Calculated properties

Formula  Space group  System  Theory  Remark  ⁹¹Zr anisotropic hyperfine coupling constant b (A∥ = a + 2b) [MHz]
baddeleyite (ZrO2)  -  gallium-for-zirconium substitution next to a lanthanum-for-zirconium substitution (GaZr–LaZr), charge -1, spin 1/2, about C1 symmetry, nucleus: Zr with 7 O at 2.07 to 2.22 Å, 2.18 Å from the atom with the most spin  PBEsol on HSE06 geometries  this charge is never the stable one; the isotropic part lacks core polarization  0.24
ordered Hf0.5Zr0.5O2  Pc  carbon-for-oxygen substitution next to a nitrogen-for-oxygen substitution (CO–NO), polar orthorhombic phase, Hf and Zr in alternate (001) planes, charge 0, spin 1/2, on the O site with 2 Hf and 2 Zr at a mean 2.19 Å and the O site with 2 Hf and 2 Zr at a mean 2.19 Å, about C1 symmetry, nucleus: Zr with 6 O at 2.01 to 2.77 Å, 1 N at 2.17 Å and 1 C at 2.20 Å, 2.2 Å from the atom with the most spin  HSE  the isotropic part lacks core polarization  -0.62